First-principles data

formula, system, method, remark, result
substitutional N on an O site near the amorphous HfO₂/amorphous SiO₂ interface, "0.7 Å into the amorphous HfO2 from interface 1, at a site bonded to 1 Hf + 1 Si", HSE06, one site in one model; a metastable level; this method missed its lab check, thermodynamic transition level ε(+1/0) relative to the valence band maximum of amorphous HfO₂ 1.68 eV; CTL (+1/0) depth below the a-HfO₂ CBM 3.87 eV; thermodynamic transition level ε(+1/0) relative to the valence band maximum of amorphous SiO₂ 2.51 eV; CTL (+1/0) depth below the a-SiO₂ CBM 4.97 eV; thermodynamic transition level ε(0/-1) relative to the valence band maximum of amorphous HfO₂ 1.58 eV; CTL (0/-1) depth below the a-HfO₂ CBM 3.97 eV
As_In near the interface of HfO₂ on InAs(001) with In termination, "0.9 Å into the InAs from interface 2, the lower cation-terminated (001) face of InAs against HfO2, at a site bonded to 2 As + 2 O", HSE06, one site in one model; one charge is only metastable; this method missed its lab check, thermodynamic transition level ε(+2/0) relative to the valence band maximum of amorphous HfO₂ 2.83 eV; CTL (+2/0) depth below the a-HfO₂ CBM 2.72 eV; (+1/0) charge transition level above the VBM of InAs 0.55 eV; energy from the +1/0 defect transition level up to the InAs CBM -0.31 eV; thermodynamic transition level ε(+1/0) relative to the valence band maximum of amorphous HfO₂ 2.70 eV; CTL (+1/0) depth below the a-HfO₂ CBM 2.85 eV
W_Hf substitutional defect near the interface of amorphous HfO₂ on 1L WSe₂, "1.8 Å into the amorphous HfO2 from interface 1, at a site bonded to 5 O", HSE06+D3(BJ), one site in one model; includes a wider rearrangement of the stack; this method missed its lab check, thermodynamic transition level ε(+1/0) relative to the valence band maximum of amorphous HfO₂ 3.77 eV; CTL (+1/0) depth below the a-HfO₂ CBM 1.79 eV
V_O–H complex near the a-HfO₂/a-Al₂O₃ interface, 0.9 Å into the amorphous Al2O3 from interface 1, r2SCAN, one site in one model; the glass itself may hold the carrier; includes a wider rearrangement of the stack; the same calculation in HSE06 missed its lab check, thermodynamic transition level ε(+1/-1) relative to the valence band maximum of amorphous HfO₂ 3.95 eV
oxygen interstitial near the heterointerface of an amorphous HfO₂ film on amorphous In₂O₃, "1.0 Å into the amorphous In2O3 from interface 1, bonded to 1 Hf + 2 In at charge +2, bonded to 2 Hf + 2 In at charge -2", HSE06, one site in one model; a metastable level; the glass itself may hold the carrier; the defect moves or rebonds away from this site; not converged with the cell's size; this method missed its lab check, thermodynamic transition level ε(+1/0) relative to the valence band maximum of amorphous HfO₂ 0.98 eV; CTL (+1/0) depth below the a-HfO₂ CBM 4.58 eV